Computed values

| formula | symmetry | functional | net magnetic moment μ [μ_B/atom] |
|---|---|---|---|
| orthorhombic SrCaV4O8 | Imm2, orthorhombic | PBE+U | 0.57 |